When ordered Sr0.5Ca0.5Ni2F6 (space group C2/m) ((001)-plane biaxial strain: +1%) is calculated with HSE, the maximum local spin moment is 1.792 μ_B, the strain energy E_s is 0.659 meV per atom and the direction-averaged in-plane stress σ_ip (positive for tension) is 1.020 GPa.
When CrAgP2S6 (space group P2/c) (+2.4% [001] uniaxial strain) is calculated with rev-vdW-DF2 (remark: not the ground state), the maximum local spin moment is 2.827 μ_B, the strain energy E_s is 3.111 meV per atom and the uniaxial stress (tension positive) is 2.107 GPa.
When CoSnF6 (space group R-3) is calculated with PBEsol+SOC, the maximum local spin moment is 2.685 μ_B and the max. abs. orbital moment on a single atom is 0.170 μ_B.
We ran vdW-DF-C09 on MnSr2Br6 (space group R-3) (using the Ca2MnBr6 cell parameters) and found that its maximum local spin moment is 4.571 μ_B.
We ran OFR2 on CuNpSe2 (space group P2_1/c) and found that its maximum local spin moment is 3.832 μ_B.
In the lab, unstrained MnSeO4 (α, NiSO4 type, Cmcm) shows an ordered moment of 4.76 μB (for Mn, 5 K, neutron diffraction). We ran HSE on MnSeO4 (space group Cmcm) (-2.25% biaxial strain in the (001) plane, other dimensions held) and found that its maximum local spin moment is 4.589 μ_B.
When ErCsS2 (space group R-3m) is calculated with mBEEF, the maximum local spin moment is 2.617 μ_B.
When U4Te3O4 (space group I4/mmm) is calculated with GGA-PBEsol, the maximum local spin moment is 1.892 μ_B.
We ran B1WC on MnCs2F6 (space group P-3m1) ((0001) biaxial strain, ε_∥ = +2%, ε_⊥ = 0) and found that its maximum local spin moment is 2.819 μ_B.
We ran WC on CrTi2Zr2N5 (space group Cm) (uud state) and found that its maximum local spin moment is 2.030 μ_B.
We ran r²SCAN on K2H4CoTe2O10 (space group P-1) and found that its maximum local spin moment is 0.820 μ_B and its median of the energy distribution of optical transitions is 2.408 eV.
When MnCdS2 (space group Cm) ((100)-plane biaxial strain: +1%) is calculated with LDA, the maximum local spin moment is 3.928 μ_B.